Computed values

crystal & symmetry & theory & average electronic dielectric constant \\
\hline
TaFeRuAl & F-43m, #216 & DFT (r2SCAN) & 27.93 \\
SrNb$_{2}$V$_{2}$O$_{11}$ & Cm, #8 & DFT (r2SCAN) & 4.54 \\